Computed values

Q: What does transition-state theory on r2SCAN+rVV10 give for the reaction HfI4 → HfI4* (between the inhibitors) at a full inhibitor layer of (dimethylamino)trimethylsilane (bound by SiMe3(NMe2) → SiC5H14N* + ½ H2; 2.0 per nm²) on W(110) (clean surface) (surface cell area 1.48 nm², p = 10 Pa) (remark: not checked against measurements; from a constrained structure, not a true saddle; other bonds change too; the inhibitors move aside, over an unknown barrier; the top may be a constrained point on the way into the layer; with estimated vibrations)?
A: The log10 of the backward rate constant (s⁻¹) at 250 °C is -11.8.

Task: estimate the CCSD(T)//ωB97X-D3(BJ) result for the gas-phase dissociative ionization e⁻ + InMe2Br → InMeBr⁺ + CH3 + 2 e⁻ (remark: not checked against measurements).
Answer: E_th (thermochemical, 0 K) 9.50 eV

Q: What does HSE06 on r2SCAN geometries give for an In atom (bonded to 6 O at 2.12 to 2.28 Å) in In-Zn-O in the amorphous phase (In:Zn at. ratio 1:1) (pristine, quenched model 4) (remark: such values missed their lab check, which had only other elements; a learned potential made the glass)?
A: The indium-115 quadrupolar coupling C_Q is 157 MHz.

Task: estimate the r2SCAN+rVV10 result for the band of the antisymmetric Si-Cl stretch of Cl bonded to Si (mixed with the skeletal bend at Si bonded to three Cl and O; 2 modes per cell) at the reacting site after the step O-H* + SiCl4 → O-SiCl3* + HCl on (0001)-oriented α-Al2O3 with a hydroxylated surface (15.3 bridging OH sites/nm²) (cell covering 1.4 square nanometres) (remark: such values missed their lab check in r2SCAN+rVV10; the product may have lower forms; less sure, as it couples to atoms that were held).
Answer: ν̃_harm of the band's lowest-wavenumber component 527 1/cm and ν̃_harm of the band's highest-wavenumber component 537 1/cm